Calculated properties

[B3LYP-D4/C-PCM with no outer waters] [CeF2(H2O)6]+ in aqueous media, dodecahedral, doublet: harmonic wavenumber of the highest-frequency mode = 3844 cm^-1
[rev-vdW-DF2] CCHCHC_ads → CHCHC_ads + C_ads step on Si-terminated TiSi2(111) with the C54 structure (remark: the surface itself rearranges; a much lower path may exist): r‡(C–C), breaking bond = 1.94 angstrom, modulus of the imaginary harmonic frequency of the transition structure on a rigid slab = 263 cm^-1, net Bader charge of the adsorbate at the transition state = -4.19 e, change in forward activation energy on including zero-point energy = -0.10 eV
[ωB97M-V//ωB97X-D3(BJ)] gas-phase dissociative electron attachment e⁻ + Al(allyl)3 → Al(allyl)2⁻ + allyl (remark: not checked against measurements): 0 K thermochemical threshold energy = 1.51 eV
[r2SCAN] amorphous oxide with a metal composition of In:Ga:Zn = 1:1:2, Ga atom (bonded to 4 O; 3.83 Å from the defect) at interstitial H (charge +1; as a hydroxyl; nearest metals Zn at 2.3 Å, Zn at 2.6 Å, Zn at 2.6 Å, In at 2.7 Å and In at 2.8 Å) (remark: not checked against measurements; a learned potential made the glass; without the cell's charged background, about 0.2 eV higher per unit of positive charge; with the core hole its sign may differ): initial-state ΔBE(Ga 1s) vs. the Ga mean in the defect-free film = -0.31 eV, initial-state contribution to the Ga 1s binding energy shift, referenced to the same atom with no defect present = -0.18 eV